Simulation summary

Crystal  Space group  System  Method  Remark  Surface energy [J/m2]
ordered Hg0.75Cd0.25Te  P-43m  (310) surface plane  r2SCAN+rVV10  -  0.35
Mg-In compound Mg7In5  Cmmm  (130) surface plane  r2SCAN  -  0.71
As2S5  Fdd2  (010) surface  r2SCAN+rVV10  -  0.16
Tm-Ni-Rh-In compound Tm3NiRhIn4  P-6  (12-31) surface plane, NM calculation  r2SCAN+rVV10  -  1.52
monoclinic Sr2SiO4  -  (010) surface plane  r2SCAN  -  0.95
LiCdBO3  P-1  (001) surface  r2SCAN  -  0.40
Mn-Fe-Al compound MnFeAl  P63/mmc  (11-24) surface plane  r2SCAN  perhaps lowered by a distortion  1.91
NbICl3  Immm  (001) surface plane  r2SCAN+rVV10  -  0.13
ordered Ga0.25Al1.75O3  R-3  (10-11) surface plane  r2SCAN  -  1.84
Sc-Ni-In compound Sc12Ni6In  Im-3  (411) surface plane  r2SCAN  perhaps lowered by a distortion  1.48
Ba2PrSbO6  R-3  (01-12) surface plane  r2SCAN  -  1.03
Mg-Mn-Fe compound MgMnFe  Amm2  (011) surface plane  r2SCAN  -  1.25
titanium niobium carbide (Ti5NbC3)  C2/m  (010) surface plane  r2SCAN+rVV10  -  2.83
NiAs-type VP  P63/mmc  (10-10) surface  r2SCAN  -  1.60
potassium barium bismuth oxide (KBaBi2O6)  I-42m  (001) surface plane  r2SCAN  -  0.73
ScMn6Ge6  P6/mmm  (10-10) surface  r2SCAN  -  1.44
ordered Hf0.5Zr1.5N  Amm2  (111) surface plane  r2SCAN  -  2.38
K4TeO5  I4  (132) surface plane  r2SCAN  may be polar  0.50
iridium palladium boride (IrPdB)  Fdd2  (101) surface plane  r2SCAN  -  1.92
In3AsSe2S  Cm  (001) surface plane  r2SCAN+rVV10  perhaps lowered by a distortion  0.57
zirconium oxide (Zr2O)  P312  (10-11) surface plane  r2SCAN  -  1.95
tin niobium oxide (SnNbO4)  Cm  (001) surface plane  r2SCAN  -  0.71
Ti-Ir-Au compound Ti6IrAu  Pm-3  (211) surface plane  r2SCAN  -  2.10
HfGeTe3  Pnma  (001) surface plane  r2SCAN+rVV10  -  0.16